Q: What does PBEsol+DMFT give for substitutional silicon on the arsenic site (Si_{As}) (next to 3 Hf and 3 Mn) in HfMnAs2 (#164) (on 1 of 16 sublattice sites)?
A: The largest long-lived d-shell local moment in the paramagnetic state is 3.738 μ_B and the max. instantaneous d moment is 3.864 μ_B.

Q: What does DFT (LDA) give for the (110) surface of ZnMg2N2 (#139) (6.6 Å slab)?
A: The electron affinity χ is 3.64 eV.

Task: estimate the optB88-vdW result for Ti2GeN (#166).
Answer: DOS within ~0.4 eV of E_F 0.679 states/eV per atom

Task: estimate the HSE12s result for the (010) surface of Y6GeTe3Se2 (C2/m) (6.2 Å film).
Answer: DOS within ~0.2 eV of E_F 0.402 states/eV per atom

Task: estimate the DFT (r2SCAN) result for substitutional mercury on the gallium site (Hg_{Ga}) in GaCu2Ti3 (#123) (on 1 of 4 sublattice sites).
Answer: length of lattice vector a 2.808 angstrom, lattice parameter c 11.25 angstrom, mean distance between the dopant and its 12 nearest neighbours 2.832 angstrom and volumetric strain based on volume per atom 1.855 %

Q: What does DFT (r2SCAN) give for a neutral Pt-on-Pd antisite in Pt3Pd3GeSi2 (P3) (27-atom cell, from the pure elements)?
A: The E_form is 0.26 eV.

Q: What does HSEsol give for a neutral native antimony interstitial (Sb_{i}) in ScYSb2 (#164) (36-atom simulation cell)?
A: The DOS within ~0.4 eV of E_F is 0.194 states/eV per atom.

Q: What does DFT-PBEsol give for Zn4Pd3Mg2 (#12) (remark: without LO-TO splitting)?
A: The ω_max(Γ) is 293 cm⁻¹.

Task: estimate the HISS result for the (100) surface of GaMnB (#65) (8.4 Å slab).
Answer: DOS within ~0.2 eV of E_F 0.326 states/eV per atom, spin polarization P close to the Fermi level -16.97 % and max. atomic spin moment m_s 3.532 μ_B

Task: estimate the SevenNet-l3i5 (machine-learned potential) result for Al3NiCoIr (#38).
Answer: ΔE_f -0.77 eV atom⁻¹

Q: What does BEEF-vdW give for an isolated sheet of FeSr2O3Br (#129) (N = 2 layers) (remark: doubtful)?
A: The electron work function is 5.26 eV.

Q: What does DFT (r2SCAN) give for a neutral Ca vacancy in CaCu2Zn3 (P6/mmm) (36-atom cell)?
A: The DOS within ~0.4 eV of E_F is 0.410 states/eV per atom.